Computed values

Q: What does DFT-r2SCAN give for Ru segregated at the Σ5 (310)[001] symmetric tilt grain boundary in fcc Rh (solute replacing Rh at 0.6 Å from the GB plane, coverage of 1 atom per 0.91 nm²) (remark: this method missed its lab check)?
A: The segregation energy ΔE_seg from a bulk Rh substitutional site (negative if bound) is 0.05 eV.